Simulation summary

Q: What does r²SCAN+rVV10 give for tungsten(IV) telluride [P-6m2] (remark: elastically unstable)?
A: The theoretical density is 8.59 g/cc.
When WTe2 (Pmn21) is measured, the density is 9.43 g/cm³.